Computed values

PBEsol (partly with r2SCAN force constants) + T-matrix and Boltzmann transport predicts that a $\mathrm{As_{Ga}}$ center in rhombohedral GaInZnO$_4$ (space group No. 160) (ordered structure, +2 charge state, defect concentration 1×10²⁰ cm⁻³, 300 K, RTA, electron-phonon scattering neglected) (remark: the same calculation in r2SCAN missed its lab check on dopants that give free carriers; the defect's scattering is probably a little low; the real, disordered material conducts heat much less well) has a 50% accumulation frequency of the lattice thermal conductivity of 1.5 THz and a MFP at the 50% point of the phonon thermal conductivity accumulation function of 220 nm. DFT (PBEsol) predicts that the band of the umbrella of CH3 bonded to N (3 modes per cell) at the reacting site after the step O-H* + Hf(NEtMe)4 → O-Hf(NEtMe)3* + HNEtMe on 2×1-reconstructed (100) face of germanium with each row consisting of identically oriented OH–Ge–Ge–H dimers (computational cell 1.3 nm² in area) (remark: not checked against measurements; the product may have lower forms; rough, from few k-points) has an integrated IR absorption intensity per cell, summed over both in-plane polarisations of 25 km/mol. rev-vdW-DF2 gives Al_6 on clean Si(100)-p(2×2) with buckled dimers (unreacted on the surface) (remark: the same calculation in r2SCAN+rVV10 missed its lab check; the flat form isn't level) an energy of the heaped or upright form less the flat-lying form of 1.25 eV. r2SCAN+rVV10//rev-vdW-DF2 predicts that the Cl* adlayer on C54-TiSi$_2$(131) (Si/Ti termination, a < b < c) (slab area 1.11 × 10⁻¹⁴ cm² per cell) (remark: not checked against measurements) has an E$_f$ per adsorbate at 0.9 nm⁻² (average, referenced to Cl$_2$(g)) of -3.04 eV, an E$_f$ per adsorbate at 3.6 nm⁻² (average, referenced to Cl$_2$(g)) of -2.81 eV, an E$_f$ per adsorbate at 5.4 nm⁻² (average, referenced to Cl$_2$(g)) of -2.63 eV, an E$_f$ per adsorbate at 9.0 nm⁻² (average, referenced to Cl$_2$(g)) of -2.20 eV and an E$_f$ per adsorbate at 10.0 nm⁻² (average, referenced to Cl$_2$(g)) of -2.08 eV. PBEsol on HSE06 geometries predicts that interstitial Mo in monoclinic HfO2 (space group P21/c) (charge +2, spin 1, about Ci symmetry, nucleus: Mo with 6 O at 2.05 to 2.37 Å and 2 Hf at 2.56 Å, part of the defect and with the most spin) (remark: not checked against measurements; the ground state is unsure) has a molybdenum-95 NQCC of -12.0 MHz. r2SCAN+rVV10//rev-vdW-DF2 predicts that splitting of CCHC(CC)CHCHCC* into CCHCCHCHCC* and C2* on the (0001) face of ruthenium with preadsorbed oxygen at 7.9 × 10¹⁴ cm⁻² (slab area 1.02 × 10⁻¹⁴ cm² per cell) (remark: the same calculation in rev-vdW-DF2 missed its lab check on clean surfaces' barriers; the layer rearranges into a higher form than its reference, and a lower one may exist) has a barrier height from the adsorbed reactant to the transition state of 1.65 eV, a reverse activation energy relative to the separately adsorbed products of 1.00 eV and a transition-state energy relative to that on the clean surface, both referenced to the gas phase of 3.48 eV. r2SCAN+rVV10 gives a top Si atom (originally bonded to 3 O and 1 F) carrying 1 C2H5 (the surface has 1 F fewer) on amorphous SiO$_2$ (4.1 F nm⁻²) (periodic surface cell, 1.45 nm² in area) (remark: one patch of a glass that a learned potential made) a Bader charge on Si of 3.25 e, a sum of the Bader charges of the ligands of -0.69 e, an outward movement of the Si atom of 0.07 angstrom, a shortest bond distance from the Si atom to the surface of 1.63 angstrom and a residual coordination number of the Si atom to the surface of 3. ωB97M-V//ωB97X-D3(BJ) predicts that gaseous SnBr2I (name: dibromoiodotin) has a Br 4p component of the MO emptied upon vertical ionization of 29 %, a Sn 5p component of the MO emptied upon vertical ionization of 24 %, a Sn 5s component of the MO emptied upon vertical ionization of 23 %, an I 5p component of the MO emptied upon vertical ionization of 21 % and a r$_{rms}$ of the orbital vacated on vertical ionisation of 2.4 angstrom.